Calculated properties

We ran PW91 on the (110) surface of MnFePdNi in P4mm (5.7 Å film) (remark: doubtful: it includes the strain energy of another functional's geometry) and found that its γ_surf is 1.8 J m-2.

When the (001) surface of rock-salt HfN in Fm-3m (8.9 Å film) is calculated with MACE-MPA-0 (machine-learned potential), the γ_surf is 1.4 J m-2.

When an orthorhombic CsCuCl2Br(100) slab in #63 (7.2-Å-thick slab) is calculated with PET-OMat-S (machine-learned potential), the γ_surf is 0.1 J m-2.

We ran WC on the (11-20) surface of Pb2TeS in R-3m (8.7 Å film) (remark: doubtful: it includes the strain energy of another functional's geometry) and found that its γ_surf is 0.3 J m-2.

When a hexagonal tantalum niobium phosphide Ta2NbP3(10-10) slab in #189 (19.7-Å-thick slab) is calculated with PET-OMat-S (machine-learned potential), the γ_surf is 2.4 J m-2.

When an orthorhombic Ta-Mo compound TaMo(010) slab in #65 (11.5-Å-thick slab) is calculated with PET-OMAD-S (machine-learned potential), the γ_surf is 2.8 J m-2.

We ran GGA-PBEsol on an orthorhombic scandium cobalt carbide Sc3CoC4(010) slab in #71 (10.7-Å-thick slab) and found that its γ_surf is 2.6 J m-2.

We ran r²SCAN on an orthorhombic Si2N2O(110) slab in #36 (18.8-Å-thick slab) and found that its γ_surf is 2.0 J m-2.

We ran GGA-PBEsol on the (11-20) surface of MnFe3 in P-6m2 (7.3 Å film) (remark: doubtful) and found that its γ_surf is 4.1 J m-2.

When the (100) surface of ZrCuSn2 in P4/nmm (6.2 Å film) is calculated with GGA-PBEsol, the γ_surf is 1.4 J m-2.

We ran DFT-LDA on a rock salt NaF(001) slab (9.0-Å-thick slab) and found that its γ_surf is 0.4 J m-2.

We ran GGA-PBEsol on the (110) surface of W6Mo in C2/m (8.6 Å film) and found that its γ_surf is 3.8 J m-2.

We ran GGA-PBE on an orthorhombic Pt-Cu compound PtCu4(001) slab in #71 (13.2-Å-thick slab) and found that its γ_surf is 1.6 J m-2.

We ran GGA-PBE on the (010) surface of HfSnO4 in Cmmm (10.3 Å film) and found that its γ_surf is 1.2 J m-2.

We ran r²SCAN+rVV10 on the (001) surface of NiNbO4 in P2/c (7.5 Å film) (remark: doubtful: it includes the strain energy of another functional's geometry) and found that its γ_surf is 1.5 J m-2.

We ran MACE-MPA-0 (machine-learned potential) on a rhombohedral calcium gallium arsenide CaGa2As2(11-20) slab in #166 (4.0-Å-thick slab) and found that its γ_surf is 0.6 J m-2.